First-principles data

Q: What does HSE06-D3(BJ)//r2SCAN+rVV10 with a CCSD(T) cluster correction give for the etch step (*N)2(*NH)SiF + HF(g) + H2O(g) → (*N)2SiF2···*NH2 + H2O(g) (HF adding across the Si-N back bond (to *NH), with H2O as the proton's relay) on OH/NH-terminated β-Si3N4(0001) (6.0 OH/nm², 6.0 NH/nm²) (supercell cross-section 1.50 nm²) (remark: not checked against measurements; the surface is metastable, as it has a lower form)?
A: The total binding energy of the two coadsorbed reactants relative to the free molecules and surface (negative if bound) is -1.00 eV, the reaction energy from separated reactants to separated products is 0.38 eV, the reaction energy from separated reactants to adsorbed products is -0.02 eV and the desorption energy of the gas-phase product is 0.40 eV.

Task: estimate the r2SCAN+rVV10 result for the etch step (*O)3SiF + HCl(g) + H2O(g) → (*O)2SiClF + *OH + H2O(g) (HCl breaking the Si-O back bond, with H2O as the proton's relay) on α-cristobalite SiO2 cut along the (101) plane and hydroxylated to 4.9 Q³ Si–OH groups per nm² (supercell cross-section 1.63 nm²) (remark: not checked against measurements).
Answer: total binding energy of the two coadsorbed reactants relative to the free molecules and surface (negative if bound) -0.90 eV, reaction energy from separated reactants to separated products 0.81 eV, reaction energy from separated reactants to separated products at the most favorable site found 0.08 eV and reaction energy from separated reactants to adsorbed products 0.20 eV

Task: estimate the HSE06-D3(BJ)//r2SCAN+rVV10 with a ωB97M-V cluster correction result for the etch step (*Ge)(*GeH)(*Si)Si(OH) + HF(g) + HF(g) → (*GeH)(*Si)SiF(OH) + *GeH + HF(g) (HF breaking the Si-Ge back bond, with a second HF as the proton's relay) on (100) surface of Si0.5Ge0.5 whose dimers each carry OH on silicon and H on germanium, on alternate sides of the row (attack on the 2.39 Å bond of Si, initial distances to O, Si, Ge and Ge of 1.66, 2.36, 2.39 and 2.47 Å respectively, 1.22 nm² slab cell) (remark: not checked against measurements; one random arrangement of the alloy).
Answer: total binding energy of the two coadsorbed reactants relative to the free molecules and surface (negative if bound) -1.32 eV, reaction energy from separated reactants to separated products -0.63 eV, reaction energy from separated reactants to adsorbed products -1.12 eV and desorption energy of the gas-phase product 0.49 eV

Task: estimate the ωB97M-V//r2SCAN+rVV10 with a CCSD(T) cluster correction result for the etch step (*Si)SiH2(OH) + HF(g) + H2O(g) → *SiH + H2O(g) + SiH2F(OH)(g) (HF breaking the last Si-Si back bond, with H2O as the proton's relay) on Si(111) terminated with one H per outermost Si atom (1.15 nm^2 surface supercell) (remark: not checked against measurements).
Answer: total binding energy of the two co-adsorbed molecules before reaction (negative if bound) -0.85 eV, reaction energy from the separated reactants to the separated products -1.29 eV, reaction energy from the separated reactants to the adsorbed products, before desorption -1.70 eV and E_des of both gaseous products 0.41 eV

Q: What does HSE06-D3(BJ)//r2SCAN+rVV10 give for the etch step (*Ge)2(*GeH)GeH + HF(g) + NH3(g) → (*Ge)2(*GeH)GeF + H2(g) + NH3(g) (HF replacing H, with NH3 as the proton's relay) on Ge(100)-(2×1), with one H on each dimer atom (1.28 nm² cell) (remark: not checked against measurements)?
A: The total binding energy of the two coadsorbed reactants relative to the free molecules and surface (negative if bound) is -0.92 eV, the reaction energy from separated reactants to separated products is -0.21 eV, the reaction energy from separated reactants to adsorbed products is -0.70 eV and the energy required to desorb both gaseous products is 0.49 eV.

Task: estimate the r2SCAN+rVV10 result for the etch step *Al + *NH2 + HF(g) + HF(g) → *Al-F + HF(g) + NH3(g) (HF turning NH2 into NH3, with a second HF as the proton's relay) on (0001)-oriented AlN whose top aluminum layer is 75% NH2-capped and 25% NH3-capped (supercell cross-section 1.00 nm²) (remark: not checked against measurements; the polar slab has an unscreened field).
Answer: total binding energy of the two coadsorbed reactants relative to the free molecules and surface (negative if bound) -0.61 eV, reaction energy from separated reactants to separated products -1.71 eV and reaction energy from separated reactants to adsorbed products -0.71 eV

Q: What does rev-vdW-DF2//r2SCAN+rVV10 give for the etch step *TiCl2 + *O + HF(g) + HF(g) → *TiCl2-F + *O-H + HF(g) (HF splitting its H-F bond over TiCl2 and O, with a second HF as the proton's relay) on rutile TiO2(110) after chlorination to a terminal Cl density of 2.6/nm² and a bridging Cl density of 2.6/nm² (before the step, one Ti at the site has bonded neighbors O at 1.83, 1.84, 1.96, 2.01 Å and Cl at 2.47, 2.50 Å, simulation cell area 1.15 nm²) (remark: not checked against measurements; includes the strain of a crowded layer; sensitive to the slab's thickness)?
A: The total binding energy of the two co-adsorbed molecules before reaction (negative if bound) is -1.58 eV.

Q: What does r2SCAN+rVV10 give for the etch step *Ga + *OH + HF(g) + H2O(g) → *Ga-F + H2O(g) + H2O(g) (HF turning OH into H2O, with H2O as the proton's relay) on GaN(10-10) surface with one OH on every surface Ga atom and one H on every surface N atom (supercell cross-section 0.99 nm²) (remark: not checked against measurements)?
A: The total binding energy of the two coadsorbed reactants relative to the free molecules and surface (negative if bound) is -1.38 eV, the reaction energy from separated reactants to separated products is -0.25 eV, the reaction energy from separated reactants to separated products at the most favorable site found is -0.25 eV, the reaction energy from separated reactants to adsorbed products is -1.46 eV and the energy required to desorb both gaseous products is 1.21 eV.

Q: What does rev-vdW-DF2//r2SCAN+rVV10 give for the etch step *ZrF5 + *O + HF(g) + H2O(g) → *ZrF5-F + *O-H + H2O(g) (HF splitting its H-F bond over ZrF5 and O, with H2O as the proton's relay) on fluorinated (-111)-oriented slab of monoclinic ZrO2 with 18.0 × 10¹⁴ fluorine atoms per cm² (1.33 nm^2 surface supercell) (remark: not checked against measurements; the surface is metastable, as it has a lower form)?
A: The total binding energy of the two co-adsorbed molecules before reaction (negative if bound) is -1.55 eV.

Task: estimate the HSE06-D3(BJ)//r2SCAN+rVV10 result for the etch step (*NH)2(*O)SiF + HF(g) + H2O(g) → (*NH)2SiF2 + *OH + H2O(g) (HF breaking the Si-O back bond, with H2O as the proton's relay) on a-Si2N2O slab carrying 1.7 NH2, 3.4 OH and 3.4 NH per nm² of surface (Si site with initial bond lengths Si–F 1.59 Å, Si–O 1.64 Å, Si–N 1.69 and 1.71 Å, 1.64 Å bond cleaved, 1.18 nm² cell) (remark: not checked against measurements; one patch of a glass that a learned potential made; one site of one small amorphous model; the surface is metastable, as it has a lower form).
Answer: total binding energy of the two coadsorbed reactants relative to the free molecules and surface (negative if bound) -1.13 eV

Task: estimate the rev-vdW-DF2//r2SCAN+rVV10 result for the etch step *HfF5 + *O + HF(g) + H2O(g) → *HfF5-F + *O-H + H2O(g) (HF splitting its H-F bond over HfF5 and O, with H2O as the proton's relay) on fluorinated monoclinic HfO2(-111), with 18.3 F per nm² (1.31 nm² cell) (remark: not checked against measurements; the surface is metastable, as it has a lower form).
Answer: total binding energy of the two co-adsorbed molecules before reaction (negative if bound) -1.59 eV